Computed values

freestanding HfO$_2$ membrane with (111) faces and 5 cation layers, derived from the polar oIII polymorph (Pca2_1), polar axis c, with 1 × (F⁻ added on the positive face and O replaced by F on the negative face) per 45 Å² cell | r2SCAN+rVV10 (remark: not checked against measurements) | interlayer relaxation between cation layers 1 and 2 relative to the bulk (numbered from the positive polar surface): 0.1 % | interlayer relaxation between cation layers 2 and 3 relative to the bulk (numbered from the positive polar surface): -0.1 % | interlayer relaxation between cation layers 3 and 4 relative to the bulk (numbered from the positive polar surface): 0.2 % | interlayer relaxation between cation layers 4 and 5 relative to the bulk (numbered from the positive polar surface): -0.4 %
freestanding Hf$_{0.5}$Zr$_{0.5}$O$_2$ membrane with (001) faces and 12 cation layers, derived from the polar oIII polymorph (Pca2_1), polar axis c, Hf and Zr in alternate planes, with 2 H2O taken up on each face and 1 × (H⁺ taken off on the positive face and H⁺ added on the negative face) per 26 Å² cell | r2SCAN+rVV10 (remark: not checked against measurements) | interlayer relaxation between cation layers 1 and 2 relative to the bulk (numbered from the positive polar surface): -0.2 % | interlayer relaxation between cation layers 2 and 3 relative to the bulk (numbered from the positive polar surface): -0.5 % | interlayer relaxation between cation layers 3 and 4 relative to the bulk (numbered from the positive polar surface): -0.2 % | interlayer relaxation between cation layers 4 and 5 relative to the bulk (numbered from the positive polar surface): -0.1 % | interlayer relaxation between cation layers 5 and 6 relative to the bulk (numbered from the positive polar surface): -0.1 % | interlayer relaxation between cation layers 6 and 7 relative to the bulk (numbered from the positive polar surface): -0.1 %
freestanding ZrO$_2$ membrane with (001) faces and 6 cation layers, derived from the polar oIII polymorph (Pca2_1), polar axis c, 1×2 cell, with 3 × (OH⁻ added on the positive face and H⁺ added on the negative face) per 53 Å² cell | r2SCAN+rVV10 (remark: not checked against measurements) | interlayer relaxation between cation layers 1 and 2 relative to the bulk (numbered from the positive polar surface): 0.1 % | interlayer relaxation between cation layers 2 and 3 relative to the bulk (numbered from the positive polar surface): 0.2 % | interlayer relaxation between cation layers 3 and 4 relative to the bulk (numbered from the positive polar surface): 0.0 % | interlayer relaxation between cation layers 4 and 5 relative to the bulk (numbered from the positive polar surface): 0.4 % | interlayer relaxation between cation layers 5 and 6 relative to the bulk (numbered from the positive polar surface): 0.1 %